DFT results

[PBEsol] amorphous SiO2 with a surface OH density of 4.1 nm⁻², band of the antisymmetric Si-O stretch of O bonded to C and Si (mixed with the O-C stretch of CH3 bonded to O; one mode per cell) at the reacting site after the step O-H* + SiPh(OMe)3 → O-SiPh(OMe)2* + MeOH, cell covering 1.5 square nanometres (remark: one small patch, and a learned potential made the glass; the product may have lower forms): mean length of the bonds involved in the stretch = 1.641 Å